First-principles data

Task: estimate the LDA result for tetragonal Sc2FeAl4Ge2 in I4/mmm, no. 139.
Answer: average DOS within approximately ±0.2 eV of the Fermi level 0.434 states/eV per atom

Q: What does HSE03 give for cubic W3Au in Pm-3n, no. 223?
A: The average DOS within approximately ±0.2 eV of the Fermi level is 0.525 states/eV per atom.

Task: estimate the MN15-L result for L12 HfPt3.
Answer: average DOS within approximately ±0.2 eV of the Fermi level 0.069 states/eV per atom

Task: estimate the PBEsol result for MnGeSe3 in Cmcm.
Answer: average DOS within approximately ±0.2 eV of the Fermi level 0.442 states/eV per atom, spin polarization P close to the Fermi level 59.56 %, magnetocrystalline anisotropy per atom (positive favours an easy axis over an easy plane) 0.006 meV per atom, magnetocrystalline anisotropy energy per unit volume (positive values favor an easy axis) 0.048 MJ/m³ and μ_orb of the most magnetic element 0.031 Bohr magnetons

Task: estimate the PBEsol result for monoclinic Ni5Ge in C2/m, no. 12.
Answer: average DOS within approximately ±0.2 eV of the Fermi level 1.327 states/eV per atom, spin polarization P close to the Fermi level -19.23 % and largest on-site spin moment 0.146 Bohr magnetons

Task: estimate the r2SCAN result for AgAl4 in R-3m (-3.6% uniaxial strain along [1-100], other dimensions held).
Answer: average DOS within approximately ±0.2 eV of the Fermi level 0.280 states/eV per atom, strain-induced change in total energy 11.11 meV per atom and uniaxial normal stress (compression negative) -6.650 GPa

Task: estimate the HISS result for orthorhombic Zn2GaIn in Pmma, no. 51 (lattice parameters set to Zn2GaAl values).
Answer: average DOS within approximately ±0.2 eV of the Fermi level 0.251 states/eV per atom

Q: What does LDA give for hexagonal VTe2 in P63mc, no. 186?
A: The average DOS within approximately ±0.2 eV of the Fermi level is 0.957 states/eV per atom and the largest on-site spin moment is 0.000 Bohr magnetons.

Task: estimate the HSE12s+SOC result for orthorhombic CaAu5Si2 in Immm, no. 71 ([010] axis strained uniaxially by +1%).
Answer: average DOS within approximately ±0.2 eV of the Fermi level 0.266 states/eV per atom

Q: What does r2SCAN give for tetragonal Sc4ZrZn5 in P4/mmm, no. 123?
A: The average DOS within approximately ±0.2 eV of the Fermi level is 0.769 states/eV per atom, the VRH shear modulus G is 50.03 GPa, the isotropic Young's modulus in the Voigt–Reuss–Hill (VRH) scheme is 126.1 GPa, the elastic stiffness c11 is 123.4 GPa, the elastic stiffness c12 is 70.65 GPa and the elastic stiffness c13 is 69.40 GPa.

Q: What does LDA give for cubic VPt7 in Fm-3m, no. 225 (under 4 GPa)?
A: The average DOS within approximately ±0.2 eV of the Fermi level is 1.427 states/eV per atom, the spin polarization P close to the Fermi level is 26.24 % and the largest on-site spin moment is 1.014 Bohr magnetons.

Task: estimate the vdW-DF2 result for tetragonal In3P2Sb in I4/mmm, no. 139 (under 1 GPa).
Answer: average DOS within approximately ±0.2 eV of the Fermi level 0.702 states/eV per atom

Q: What does mBEEF give for orthorhombic MnPt7 in Cmmm, no. 65 (+1.5% biaxial strain in (001), no Poisson relaxation)?
A: The average DOS within approximately ±0.2 eV of the Fermi level is 1.052 states/eV per atom, the spin polarization P close to the Fermi level is 11.36 % and the largest on-site spin moment is 4.144 Bohr magnetons.

Q: What does HLE17 give for rhombohedral TiTaCr2C4 in R-3m, no. 166 (remark: doubtful: a missing or small moment may come from starting with too little spin, or none)?
A: The average DOS within approximately ±0.2 eV of the Fermi level is 0.910 states/eV per atom.

Task: estimate the LDA result for tetragonal Ta7Ru in I4/mmm, no. 139.
Answer: average DOS within approximately ±0.2 eV of the Fermi level 0.851 states/eV per atom

Q: What does WC give for orthorhombic MgCu2O3 in Cmmm, no. 65?
A: The average DOS within approximately ±0.2 eV of the Fermi level is 0.366 states/eV per atom.

Q: What does vdW-DF-cx give for Nb6CuAsP in P-6 (+2.4% biaxial strain in the (0001) plane, other dimensions held)?
A: The average DOS within approximately ±0.2 eV of the Fermi level is 0.926 states/eV per atom.

Q: What does r2SCAN+SOC give for tetragonal V4Pt5Pd in P4/mmm, no. 123?
A: The average DOS within approximately ±0.2 eV of the Fermi level is 0.680 states/eV per atom.

Q: What does PBEsol give for tetragonal Fe5NiSi2 in P-4m2, no. 115?
A: The average DOS within approximately ±0.2 eV of the Fermi level is 0.630 states/eV per atom, the spin polarization P close to the Fermi level is 3.81 %, the largest on-site spin moment is 2.497 Bohr magnetons, the magnetocrystalline anisotropy per atom (positive favours an easy axis over an easy plane) is 0.024 meV per atom, the magnetocrystalline anisotropy energy per unit volume (positive values favor an easy axis) is 0.361 MJ/m³ and the μ_orb of the most magnetic element is 0.033 Bohr magnetons.

Task: estimate the MS2 result for Mn3Co in P63/mmc (at 2 GPa).
Answer: average DOS within approximately ±0.2 eV of the Fermi level 1.118 states/eV per atom

Q: What does LDA give for tetragonal InGa2 in I4/mmm, no. 139 ([100] axis strained uniaxially by +3%) (remark: doubtful: the k-mesh, or the interpolation on it, may be too coarse)?
A: The average DOS within approximately ±0.2 eV of the Fermi level is 0.396 states/eV per atom and the Fermi-surface average of v_F is 11.70 10⁵ m/s.

Task: estimate the PBEsol result for CSi7 in P-4m2 (-1.5% uniaxial strain along [110]).
Answer: average DOS within approximately ±0.2 eV of the Fermi level 0.063 states/eV per atom, strain-induced change in total energy 1.661 meV per atom and uniaxial normal stress (compression negative) -1.996 GPa

Q: What does r2SCAN give for orthorhombic Mn2NiSn3 in Cmmm, no. 65?
A: The average DOS within approximately ±0.2 eV of the Fermi level is 0.655 states/eV per atom, the spin polarization P close to the Fermi level is -22.91 %, the VRH shear modulus G is 34.31 GPa, the isotropic Young's modulus in the Voigt–Reuss–Hill (VRH) scheme is 86.63 GPa, the largest on-site spin moment is 3.677 Bohr magnetons and the VRH Poisson's ratio is 0.262.

Task: estimate the r2SCAN result for monoclinic InAl3N2As2 in Cm, no. 8 (under 1.5 GPa) (remark: doubtful: the average over energy may be far from the value at the Fermi level itself, and can even change the other way).
Answer: average DOS within approximately ±0.2 eV of the Fermi level 0.041 states/eV per atom